Calculated properties

* second intermediate in the aqueous oxidation of the Ge-Si bond of GeH2(SiH3)-SiH3 (a cluster model of SiGe) by H2O2 with F⁻, 3 further explicit waters, etchant at 1 mol/L, its parts already together, multistep oxidation; at this point: with the bond broken and nothing in its place: B3LYP-D4/C-PCM distance between the central Ge and the leaving Si 4.263 Å
* electron-impact ion-pair formation from gas-phase TiF4 giving TiF3⁺ and F⁻: PBE0-D3(BJ)//ωB97X-D3(BJ) (remark: not checked against measurements) thermodynamic energy threshold E_thr at 0 K 11.74 eV
* gaseous WH2Cl4, name: tetrachlorodihydridotungsten: ωB97X-D3(BJ) W–H distance (center to ligand) 1.659 Å, smallest tungsten–chlorine internuclear separation (central atom to ligand) 2.246 Å, longest center-to-ligand W–Cl distance 2.289 Å, θ_min(Cl–W–Cl) 93 deg, widest Cl–W–Cl angle 164 deg, smallest angle between W–Cl and W–H bonds at the same W atom 81 deg
* gas-phase reaction Cl2 → 2 Cl: PBE0-D3(BJ) (remark: not checked against measurements) enthalpy change for the reaction at 298 K 244.2 kJ mol⁻¹, reaction entropy at 298 K and 1 bar 108 J/(mol K)